When HfIr<sub>2</sub>Mn (Fm-3m, no. 225) is calculated with PBE, the largest atomic moment is 3.87 μB, the magnetisation is 0.89 T, the size of the spin polarisation at Fermi level is 21 % and the lead of parallel spins over the best other order is 23 meV per magnetic atom.